Calculated properties

formula  case  method  remark  monolayer thickness (from the uncoated surface's top atom to the molecules', not counting H) [Å]
adsorbate-free AlN(10-10)  ordered monolayer of the phosphonic acid C6H6F9O3P (R-PO(OH)2 → RPO3H* + H*, R = 1H,1H,2H,2H-perfluorohexyl, H* on a surface anion), 3.24 molecules/nm², 1 per cell  rev-vdW-DF2  this kind of calculation missed its lab check; protons moved, so the layer isn't quite the equation's product  9.8
α-quartz SiO2(10-10) with 7.6 vicinal silanols per nm²  ordered monolayer of the aminosilane C12H29NSi (O-H* + R-SiMe2(NMe2) → O-SiMe2R* + HNMe2, R = octyl), 2.55 molecules per nm², 2 per cell  rev-vdW-DF2  this kind of calculation missed its lab check  8.1
(0001)-oriented β-Si3N4 functionalized with OH (6.0 nm⁻²) and NH (6.0 nm⁻²)  ordered monolayer of the silanetriol C12H25F3O3Si (O-H* + R-Si(OH)3 → O-Si(OH)2R* + H2O, R = 12,12,12-trifluorododecyl), 4 molecules/nm², 2 per cell  rev-vdW-DF2  this kind of calculation missed its lab check; the silanes aren't cross-linked  18.0
α-Al2O3(0001) hydroxylated to 15.3 bridge-bonded OH per nm²  ordered monolayer of the silanetriol C11H27NO3Si (O-H* + R-Si(OH)3 → O-Si(OH)2R* + H2O, R = 11-aminoundecyl), 5.11 molecules/nm², 1 per cell  rev-vdW-DF2  this kind of calculation missed its lab check; the silanes aren't cross-linked  17.3
unpassivated (010) face of β-Ga2O3  ordered monolayer of the alcohol C4H10O (R-OH → RO* + H*, R = butyl, H* on a surface anion), 2.91 molecules/nm², 2 per cell  rev-vdW-DF2  this kind of calculation missed its lab check  3.9
clean Re(0001)  ordered monolayer of the amine C8H19N (R-NH2 → RNH2*, R = octyl), 4.36 molecules/nm², 2 per cell  rev-vdW-DF2  this kind of calculation missed its lab check  10.1
bare RuO2(110)  ordered monolayer of the amine C18H39N (R-NH2 → RNH2*, R = octadecyl), 3.4 molecules per nm², 2 per cell  rev-vdW-DF2  this kind of calculation missed its lab check; r2SCAN+rVV10's magnetism here may be an artefact; without spin, though the layer may be magnetic  14.2
adsorbate-free RuAl(110)  ordered monolayer of the thiol C7H8S (R-SH → RS* + ½ H2, R = benzyl), 3.19 molecules/nm², 2 per cell  rev-vdW-DF2  this kind of calculation missed its lab check; r2SCAN+rVV10's magnetism here may be an artefact; a ring has leant over, and binds through its carbons  5.0
clean Cu(100)  ordered monolayer of the carboxylic acid C12H22O2 (R-COOH → RCOO* + ½ H2, R = undec-10-enyl), 4.51 molecules/nm², 2 per cell  rev-vdW-DF2  this kind of calculation missed its lab check  13.9